[HSE12s] CaMg₅ZnCu [C2, No. 5]: theoretical band gap = 0.00 eV
[HSE06] Nb₆CuAsP [P6̄, No. 174], +2.4% (0001) biaxial strain, out-of-plane dimension fixed: theoretical band gap = 0.00 eV
[HSE06] Cs₂NiH₅ [P4/mmm, No. 123] (remark: doubtful): theoretical band gap = 0.33 eV
[HSE06] Hf2SnSe6 [C2/m]: theoretical band gap = 0.99 eV
[PBEsol] Sr₂Pt₃AuGa₄ [P4̄m2, No. 115], biaxially strained by +1% in the (001) plane: theoretical band gap = 0.00 eV
[optPBE-vdW] HfZr₂S₅Te [P1, No. 1]: theoretical band gap = 0.71 eV
[SCAN+rVV10] Hf₂Zn₃Si [Fmmm, No. 69]: theoretical band gap = 0.00 eV
[LDA] V₆PdPt [Pm3̄, No. 200], in the unit cell of Ta₆PdPt: theoretical band gap = 0.00 eV